Computed values

* zinc-blende ZnSe, P at the Se position (P_Se), spin magnetic moments of 1 and 0 μB in charge states 0 and -1, respectively: HSE06 hybrid DFT (remark: from an extrapolated curve; such values missed their lab check) lattice relaxation energy in charge state 0, starting from the relaxed structure of charge state -1 0.25 eV, Huang–Rhys factor in charge state 0, starting from the geometry of charge state -1 15
* BN [F-43m], interstitial B, net spin 1 μB at charge 0 and 0 μB at charge -1: HISS (remark: such values missed their lab check) lattice relaxation energy in charge state 0, starting from the relaxed structure of charge state -1 0.56 eV, Huang–Rhys factor in charge state 0, starting from the geometry of charge state -1 4.0, ħΩ (charge 0, 0/-1 configuration coordinate) 133 meV, lattice relaxation energy in charge state -1, starting from the relaxed structure of charge state 0 0.55 eV, Huang–Rhys factor in charge state -1, starting from the geometry of charge state 0 3.9, ħΩ (charge -1, 0/-1 configuration coordinate) 134 meV
* beta-Si3N4 [#176], O at an interstitial site complexed with O at an interstitial site (O_i–O_i), spin state with total moment 0 μB for defect charge -2 and 1 μB for defect charge -3, metastable form of the defect at charge -2: DD-r2SCAN (remark: a lower electronic state was found; one charge is never the lowest (negative U); the pair isn't bound at some charges; such values missed their lab check) lattice relaxation energy in charge state -2, starting from the relaxed structure of charge state -3 2.64 eV, Huang–Rhys factor in charge state -2, starting from the geometry of charge state -3 43, ħΩ (charge -2, -2/-3 configuration coordinate) 59 meV, ħΩ (charge -3, -2/-3 configuration coordinate) 42 meV
* wurtzite GaN, In at the Ga position complexed with H at an interstitial site (In_Ga–H_i), spin state with total moment 1 μB for defect charge 0 and 0 μB for defect charge -1, metastable form of the defect at charge 0: DD-r2SCAN (remark: one charge is never the lowest (negative U); the pair isn't bound at some charges; such values missed their lab check) lattice relaxation energy in charge state 0, starting from the relaxed structure of charge state -1 0.80 eV, Huang–Rhys factor in charge state 0, starting from the geometry of charge state -1 20, ħΩ (charge 0, 0/-1 configuration coordinate) 36 meV, lattice relaxation energy in charge state -1, starting from the relaxed structure of charge state 0 1.03 eV, Huang–Rhys factor in charge state -1, starting from the geometry of charge state 0 22, ħΩ (charge -1, 0/-1 configuration coordinate) 43 meV
* InGaZnO4 [P2/m], interstitial O next to interstitial O, with its cations ordered, net spin 0 μB at charge +2 and 1 μB at charge +1, in a metastable form at charge +2: HISS (remark: a lower electronic state was found; one charge is never the lowest (negative U); the pair isn't bound at some charges; from an extrapolated curve; such values missed their lab check) lattice relaxation energy in charge state +1, starting from the relaxed structure of charge state +2 4.76 eV
* wurtzite AlN [P63mc], Mo on Al's site, net spin 3 μB at charge 0 and 4 μB at charge -1, in a metastable form at charge 0: HISS (remark: such values missed their lab check) lattice relaxation energy in charge state 0, starting from the relaxed structure of charge state -1 0.79 eV, Huang–Rhys factor in charge state 0, starting from the geometry of charge state -1 14, ħΩ (charge 0, 0/-1 configuration coordinate) 47 meV, lattice relaxation energy in charge state -1, starting from the relaxed structure of charge state 0 0.77 eV, Huang–Rhys factor in charge state -1, starting from the geometry of charge state 0 15, ħΩ (charge -1, 0/-1 configuration coordinate) 45 meV
* HfZrO4 [Pc], Zn on Hf's site, net spin 1 μB at charge -1 and 0 μB at charge -2: DD-r2SCAN (remark: one charge is never the lowest (negative U); such values missed their lab check) lattice relaxation energy in charge state -1, starting from the relaxed structure of charge state -2 1.19 eV, Huang–Rhys factor in charge state -1, starting from the geometry of charge state -2 34, ħΩ (charge -1, -1/-2 configuration coordinate) 30 meV, lattice relaxation energy in charge state -2, starting from the relaxed structure of charge state -1 1.45 eV, Huang–Rhys factor in charge state -2, starting from the geometry of charge state -1 38, ħΩ (charge -2, -1/-2 configuration coordinate) 34 meV
* CuAu-I ordered InGaAs2 [P-4m2], Pd on Ga's site, net spin 1 μB at charge 0 and 0 μB at charge -1: DD-r2SCAN (remark: such values missed their lab check) lattice relaxation energy in charge state 0, starting from the relaxed structure of charge state -1 0.14 eV, Huang–Rhys factor in charge state 0, starting from the geometry of charge state -1 14, ħΩ (charge 0, 0/-1 configuration coordinate) 9 meV, lattice relaxation energy in charge state -1, starting from the relaxed structure of charge state 0 0.12 eV, Huang–Rhys factor in charge state -1, starting from the geometry of charge state 0 13, ħΩ (charge -1, 0/-1 configuration coordinate) 8 meV
* Si-I, substitutional Se complexed with substitutional Zn (Se_Si–Zn_Si), spin magnetic moments of 1 and 0 μB in charge states +1 and 0, respectively: HISS (remark: such values missed their lab check) lattice relaxation energy in charge state +1, starting from the relaxed structure of charge state 0 0.15 eV, Huang–Rhys factor in charge state +1, starting from the geometry of charge state 0 5.8, ħΩ (charge +1, +1/0 configuration coordinate) 25 meV, lattice relaxation energy in charge state 0, starting from the relaxed structure of charge state +1 0.19 eV, Huang–Rhys factor in charge state 0, starting from the geometry of charge state +1 6.4, ħΩ (charge 0, +1/0 configuration coordinate) 30 meV
* tetragonal SrTiO3 [#140], Pd at the Ti position (Pd_Ti), spin magnetic moments of 1 and 2 μB in charge states -1 and -2, respectively: DD-r2SCAN (remark: depends on the cell's size; may include a distortion of the host itself; such values missed their lab check) lattice relaxation energy in charge state -1, starting from the relaxed structure of charge state -2 1.17 eV, Huang–Rhys factor in charge state -1, starting from the geometry of charge state -2 26, ħΩ (charge -1, -1/-2 configuration coordinate) 39 meV, lattice relaxation energy in charge state -2, starting from the relaxed structure of charge state -1 1.24 eV, Huang–Rhys factor in charge state -2, starting from the geometry of charge state -1 27, ħΩ (charge -2, -1/-2 configuration coordinate) 40 meV
* wurtzite ZnO, Na at the Zn position complexed with an O monovacancy (Na_Zn–V_O), spin magnetic moments of 1 and 0 μB in charge states 0 and -1, respectively: r2SCAN meta-GGA (remark: one charge is never the lowest (negative U); such values missed their lab check) lattice relaxation energy in charge state 0, starting from the relaxed structure of charge state -1 0.84 eV, Huang–Rhys factor in charge state 0, starting from the geometry of charge state -1 56, ħΩ (charge 0, 0/-1 configuration coordinate) 12 meV, lattice relaxation energy in charge state -1, starting from the relaxed structure of charge state 0 0.93 eV, Huang–Rhys factor in charge state -1, starting from the geometry of charge state 0 39, ħΩ (charge -1, 0/-1 configuration coordinate) 20 meV
* cuprite (Cu2O), Cl at the O position (Cl_O), spin magnetic moments of 0 and 1 μB in charge states +1 and 0, respectively: r2SCAN meta-GGA (remark: it has rearranged away from the named sites; one charge is never the lowest (negative U); one charge would lose its carrier to a band; from an extrapolated curve; such values missed their lab check) lattice relaxation energy in charge state 0, starting from the relaxed structure of charge state +1 1.42 eV
* HfSiO4 [#141], Ni at the Hf position (Ni_Hf), spin magnetic moments of 3 and 2 μB in charge states +1 and 0, respectively: HSE06 hybrid DFT (remark: such values missed their lab check) lattice relaxation energy in charge state +1, starting from the relaxed structure of charge state 0 0.90 eV, Huang–Rhys factor in charge state +1, starting from the geometry of charge state 0 18, ħΩ (charge +1, +1/0 configuration coordinate) 40 meV, lattice relaxation energy in charge state 0, starting from the relaxed structure of charge state +1 0.94 eV, Huang–Rhys factor in charge state 0, starting from the geometry of charge state +1 19, ħΩ (charge 0, +1/0 configuration coordinate) 40 meV
* rhombohedral LaAlO3 [#167], Mn at the Al position (Mn_Al), spin magnetic moments of 4 and 5 μB in charge states 0 and -1, respectively: HISS (remark: such values missed their lab check) lattice relaxation energy in charge state 0, starting from the relaxed structure of charge state -1 1.53 eV, Huang–Rhys factor in charge state 0, starting from the geometry of charge state -1 37, ħΩ (charge 0, 0/-1 configuration coordinate) 37 meV, lattice relaxation energy in charge state -1, starting from the relaxed structure of charge state 0 1.63 eV, Huang–Rhys factor in charge state -1, starting from the geometry of charge state 0 40, ħΩ (charge -1, 0/-1 configuration coordinate) 36 meV
* monoclinic ZrO2, Se at the O position (Se_O), O site with 3 Zr ligands, mean bond length 2.09 Å, net spin moment 1 μB when the charge is +3 and 0 μB when it is +2: HISS (remark: it has rearranged away from the named sites; one charge is never the lowest (negative U); such values missed their lab check) lattice relaxation energy in charge state +3, starting from the relaxed structure of charge state +2 1.05 eV, Huang–Rhys factor in charge state +3, starting from the geometry of charge state +2 26, ħΩ (charge +3, +3/+2 configuration coordinate) 33 meV, lattice relaxation energy in charge state +2, starting from the relaxed structure of charge state +3 1.14 eV, Huang–Rhys factor in charge state +2, starting from the geometry of charge state +3 29, ħΩ (charge +2, +3/+2 configuration coordinate) 33 meV
* rutile TiO2, Hg at the Ti position (Hg_Ti), spin magnetic moments of 1 and 0 μB in charge states +1 and 0, respectively: DD-r2SCAN (remark: one charge is never the lowest (negative U); depends on the cell's size; such values missed their lab check) lattice relaxation energy in charge state +1, starting from the relaxed structure of charge state 0 0.85 eV, Huang–Rhys factor in charge state +1, starting from the geometry of charge state 0 20, ħΩ (charge +1, +1/0 configuration coordinate) 35 meV, lattice relaxation energy in charge state 0, starting from the relaxed structure of charge state +1 0.91 eV, Huang–Rhys factor in charge state 0, starting from the geometry of charge state +1 21, ħΩ (charge 0, +1/0 configuration coordinate) 35 meV
* zinc-blende GeSi [F-43m], La on Si's site: r2SCAN with HSE06 band edges (remark: not converged with the cell's size; a charge may not be stable; unreliable, as a larger cell changes the relaxation energy greatly; this method missed its lab check on levels) lattice relaxation energy for hole capture by the -1 charge state 0.25 eV
* zinc-blende InP, In interstitial (In_i), spin magnetic moments of 1 and 0 μB in charge states +2 and +1, respectively: HISS (remark: such values missed their lab check) lattice relaxation energy in charge state +2, starting from the relaxed structure of charge state +1 0.23 eV, Huang–Rhys factor in charge state +2, starting from the geometry of charge state +1 8.8, ħΩ (charge +2, +2/+1 configuration coordinate) 25 meV, lattice relaxation energy in charge state +1, starting from the relaxed structure of charge state +2 0.20 eV, Huang–Rhys factor in charge state +1, starting from the geometry of charge state +2 7.7, ħΩ (charge +1, +2/+1 configuration coordinate) 24 meV
* monoclinic HfO2 [P21/c], Nb on Hf's site next to Si on Hf's site, net spin 2 μB at charge -1 and 1 μB at charge -2, in a metastable form at charge -2: HSE06 hybrid DFT (remark: from an extrapolated curve; such values missed their lab check) lattice relaxation energy in charge state -2, starting from the relaxed structure of charge state -1 0.72 eV, Huang–Rhys factor in charge state -2, starting from the geometry of charge state -1 20
* β-Ga2O3 [C2/m], Ca on Ga's site next to interstitial H, on the Ga site with 6 O neighbours at a mean 2.00 Å, net spin 1 μB at charge +1 and 0 μB at charge 0: HISS (remark: such values missed their lab check) lattice relaxation energy in charge state +1, starting from the relaxed structure of charge state 0 1.33 eV, Huang–Rhys factor in charge state +1, starting from the geometry of charge state 0 38, ħΩ (charge +1, +1/0 configuration coordinate) 30 meV, lattice relaxation energy in charge state 0, starting from the relaxed structure of charge state +1 1.52 eV, Huang–Rhys factor in charge state 0, starting from the geometry of charge state +1 38, ħΩ (charge 0, +1/0 configuration coordinate) 36 meV
* α-quartz SiO2 [#154], C at the Si position complexed with an O monovacancy (C_Si–V_O), spin state with total moment 0 μB for defect charge 0 and 1 μB for defect charge -1, metastable form of the defect at charge 0: r2SCAN meta-GGA (remark: it has rearranged away from the named sites; such values missed their lab check) lattice relaxation energy in charge state 0, starting from the relaxed structure of charge state -1 1.53 eV, Huang–Rhys factor in charge state 0, starting from the geometry of charge state -1 42, ħΩ (charge 0, 0/-1 configuration coordinate) 30 meV, lattice relaxation energy in charge state -1, starting from the relaxed structure of charge state 0 1.63 eV, Huang–Rhys factor in charge state -1, starting from the geometry of charge state 0 38, ħΩ (charge -1, 0/-1 configuration coordinate) 36 meV
* tetragonal rutile SnO2, Al at the Sn position (Al_Sn), spin magnetic moments of 2 and 1 μB in charge states +1 and 0, respectively: HISS (remark: such values missed their lab check) lattice relaxation energy in charge state +1, starting from the relaxed structure of charge state 0 1.42 eV, Huang–Rhys factor in charge state +1, starting from the geometry of charge state 0 43, ħΩ (charge +1, +1/0 configuration coordinate) 29 meV, lattice relaxation energy in charge state 0, starting from the relaxed structure of charge state +1 1.46 eV, Huang–Rhys factor in charge state 0, starting from the geometry of charge state +1 40, ħΩ (charge 0, +1/0 configuration coordinate) 32 meV
* cubic Y2O3 [#206], Sb at the Y position (Sb_Y), at the Y site with 6 O neighbors (average distance 2.28 Å), spin moment 0 μB in the 0 charge state and 1 μB in the -1 charge state, with the 0 charge state in a metastable structure: r2SCAN meta-GGA (remark: one charge is never the lowest (negative U); such values missed their lab check) lattice relaxation energy in charge state 0, starting from the relaxed structure of charge state -1 1.77 eV
* zinc-blende GaAs [F-43m], B on Ga's site next to a vacancy of As, net spin 0 μB at charge +3 and 1 μB at charge +2: HISS (remark: one charge is never the lowest (negative U); such values missed their lab check) lattice relaxation energy in charge state +3, starting from the relaxed structure of charge state +2 0.43 eV, Huang–Rhys factor in charge state +3, starting from the geometry of charge state +2 31, ħΩ (charge +3, +3/+2 configuration coordinate) 13 meV, lattice relaxation energy in charge state +2, starting from the relaxed structure of charge state +3 0.17 eV, Huang–Rhys factor in charge state +2, starting from the geometry of charge state +3 15, ħΩ (charge +2, +3/+2 configuration coordinate) 10 meV
* hexagonal La2O3, Cr at the La position (Cr_La), spin magnetic moments of 2 and 3 μB in charge states +1 and 0, respectively: HISS (remark: such values missed their lab check) lattice relaxation energy in charge state +1, starting from the relaxed structure of charge state 0 1.76 eV, Huang–Rhys factor in charge state +1, starting from the geometry of charge state 0 39, ħΩ (charge +1, +1/0 configuration coordinate) 42 meV, lattice relaxation energy in charge state 0, starting from the relaxed structure of charge state +1 1.82 eV, Huang–Rhys factor in charge state 0, starting from the geometry of charge state +1 45, ħΩ (charge 0, +1/0 configuration coordinate) 38 meV
* 3C-SiC [F-43m], Pt on Si's site, net spin 1 μB at charge +1 and 2 μB at charge 0: HSE06 hybrid DFT (remark: the spin is unsure; such values missed their lab check) lattice relaxation energy in charge state +1, starting from the relaxed structure of charge state 0 0.29 eV, Huang–Rhys factor in charge state +1, starting from the geometry of charge state 0 4.4, ħΩ (charge +1, +1/0 configuration coordinate) 55 meV, lattice relaxation energy in charge state 0, starting from the relaxed structure of charge state +1 0.31 eV, Huang–Rhys factor in charge state 0, starting from the geometry of charge state +1 4.5, ħΩ (charge 0, +1/0 configuration coordinate) 58 meV
* α-Al2O3 [#167], Mo at an interstitial site (Mo_i), spin magnetic moments of 3 and 2 μB in charge states +3 and +2, respectively: HSE06 hybrid DFT (remark: the same atoms are lower as another defect; such values missed their lab check) lattice relaxation energy in charge state +3, starting from the relaxed structure of charge state +2 1.35 eV, Huang–Rhys factor in charge state +3, starting from the geometry of charge state +2 20, ħΩ (charge +3, +3/+2 configuration coordinate) 57 meV, lattice relaxation energy in charge state +2, starting from the relaxed structure of charge state +3 1.39 eV, Huang–Rhys factor in charge state +2, starting from the geometry of charge state +3 20, ħΩ (charge +2, +3/+2 configuration coordinate) 61 meV
* wurtzite BeO, B at the Be position (B_Be), spin magnetic moments of 0 and 1 μB in charge states +1 and 0, respectively: HISS (remark: one charge is never the lowest (negative U); such values missed their lab check) lattice relaxation energy in charge state +1, starting from the relaxed structure of charge state 0 3.98 eV
* diamond-cubic Ge [#227], substitutional Pd (Pd_Ge), spin magnetic moments of 1 and 0 μB in charge states +1 and 0, respectively: HISS (remark: the spin is unsure; such values missed their lab check) lattice relaxation energy in charge state +1, starting from the relaxed structure of charge state 0 0.12 eV, Huang–Rhys factor in charge state +1, starting from the geometry of charge state 0 11, ħΩ (charge +1, +1/0 configuration coordinate) 11 meV, lattice relaxation energy in charge state 0, starting from the relaxed structure of charge state +1 0.13 eV, Huang–Rhys factor in charge state 0, starting from the geometry of charge state +1 11, ħΩ (charge 0, +1/0 configuration coordinate) 12 meV
* bixbyite In2O3, Os at the In position (Os_In), at the In site with 6 O neighbors (average distance 2.18 Å), spin moment 2 μB in the +3 charge state and 3 μB in the +2 charge state, with the +3 charge state in a metastable structure: DD-r2SCAN (remark: such values missed their lab check) lattice relaxation energy in charge state +3, starting from the relaxed structure of charge state +2 0.82 eV, Huang–Rhys factor in charge state +3, starting from the geometry of charge state +2 19, ħΩ (charge +3, +3/+2 configuration coordinate) 39 meV, lattice relaxation energy in charge state +2, starting from the relaxed structure of charge state +3 0.94 eV, Huang–Rhys factor in charge state +2, starting from the geometry of charge state +3 21, ħΩ (charge +2, +3/+2 configuration coordinate) 40 meV
* zinc-blende GaSb [F-43m], O on Sb's site, net spin 0 μB at charge +1 and 1 μB at charge 0: HISS (remark: one charge is never the lowest (negative U); such values missed their lab check) lattice relaxation energy in charge state +1, starting from the relaxed structure of charge state 0 0.44 eV, Huang–Rhys factor in charge state +1, starting from the geometry of charge state 0 37, ħΩ (charge +1, +1/0 configuration coordinate) 12 meV, lattice relaxation energy in charge state 0, starting from the relaxed structure of charge state +1 0.20 eV, Huang–Rhys factor in charge state 0, starting from the geometry of charge state +1 18, ħΩ (charge 0, +1/0 configuration coordinate) 11 meV
* zinc-blende GaP [#216], P monovacancy (V_P), spin magnetic moments of 1 and 0 μB in charge states -2 and -3, respectively: r2SCAN meta-GGA (remark: one charge is never the lowest (negative U); the same atoms are lower as another defect; such values missed their lab check) lattice relaxation energy in charge state -2, starting from the relaxed structure of charge state -3 0.40 eV, Huang–Rhys factor in charge state -2, starting from the geometry of charge state -3 34, ħΩ (charge -2, -2/-3 configuration coordinate) 11 meV, lattice relaxation energy in charge state -3, starting from the relaxed structure of charge state -2 0.38 eV, Huang–Rhys factor in charge state -3, starting from the geometry of charge state -2 26, ħΩ (charge -3, -2/-3 configuration coordinate) 14 meV